First-principles data

Within r2SCAN meta-GGA, ScZrP2 in P4/mmm is found to have a shear modulus G of 80.5 GPa, an elastic modulus (E) of 198 GPa, a Poisson's ratio σ of 0.23, a crystallographic density D_x of 4.43 g/cm^3, a modulus of hydrostatic compression of 123 GPa and a universal elastic anisotropy index of 0.64.
GdScO₃ in R3̄ was studied in r2SCAN shifted to the HSE06 gap, where its direct absorption edge (α = 1 μm⁻¹) equals 6.16 eV, its calculated onset–gap separation (E_onset − E_gap) equals 0.17 eV, its direct absorption edge (α = 10 μm⁻¹) equals 6.27 eV, its linear absorption coefficient (direct transitions, 589 nm) equals 0.00 per μm and its limiting efficiency of a 0.5-micrometre-thick solar cell based on the direct absorption spectrum equals 0.0 %.
Within r2SCAN meta-GGA, Pt₅GaSn in P4/mmm is found to have a ρλ product along the least favorable axis of 22.6 ×10⁻¹⁶ Ω m².
La₆Sb₂As₃Te in C2/m was studied in r2SCAN+rVV10, where its electric field gradient V_zz at Sb equals 0.65 ×10²¹ V/m², its EFG asymmetry parameter η at the Sb site equals 0.22, its magnitude of the Sb quadrupole coupling constant equals 8.50 MHz, its position of the highest-frequency peak in the antimony NQR spectrum equals 2.52 MHz, its electric field gradient V_zz at Te equals -2.29 ×10²¹ V/m² and its EFG asymmetry parameter η at the Te site equals 0.46.
MgCdZn₂S₄ in I4̄2m was studied in r2SCAN meta-GGA, where its conduction-band effective mass parallel to the ab plane equals 0.22 m_0 and its conduction-band effective mass along c equals 0.23 m_0.
Within r2SCAN+rVV10, Na₃LaCe₂S₆ in C2/m is found to have a minimum cerium–sulfur bond distance d_min of 2.86 Å, a minimum lanthanum–sulfur bond distance d_min of 2.89 Å and a minimum sodium–sulfur bond distance d_min of 2.94 Å.
Within r2SCAN meta-GGA, ScZr₂Ni₄Si₄ in Immm is found to have a L* value of 75, an a* coordinate in CIELAB color space of 2, a yellowness (b*) of 0.00 and a C* of 2.
Within r2SCAN meta-GGA, Ni2Pd4As3 in Amm2 is found to have a plasma energy ħω_p of 3.97 eV, a √⟨v_F²⟩ of 3.78 ×10⁵ m/s, a resistivity–mean free path product (ρλ) of 13.4 ×10⁻¹⁶ Ω m², a minimum plasma frequency of 3.76 eV, a largest intraband plasma frequency of 4.16 eV and a ρλ along the most favorable axis of 12.8 ×10⁻¹⁶ Ω m².
CuMnFeTe₃ in P2₁/m was studied in r2SCAN+rVV10, where its C46 equals 5.7 GPa.
Within r2SCAN meta-GGA, LaMg₂Ni₂ in I4/mmm is found to have a formation energy per atom of -0.2 eV/atom.
Within r2SCAN meta-GGA, BaPtAuAs₂ in P4/nmm is found to have an imaginary part of the dielectric constant due to interband transitions at 0.5 eV of 37, an imaginary part of the dielectric constant due to interband transitions at 0.75 eV of 28, an imaginary part of the dielectric constant due to interband transitions at 1 eV of 32, an imaginary part of the dielectric constant due to interband transitions at 1.25 eV of 24, an imaginary part of the dielectric constant due to interband transitions at 1.5 eV of 19 and an imaginary part of the dielectric constant due to interband transitions at 2 eV of 10.
TiBrCl3 in Pmn21 was studied in r2SCAN+rVV10 shifted to the HSE06 gap, where its n(0) equals 1.88, its optical permittivity ε_opt equals 3.54, its real part of the complex refractive index at 589 nm equals 1.95, its long-wavelength birefringence equals 0.071, its birefringence (λ = 589 nm) equals 0.093 and its Abbe number V_d equals 17.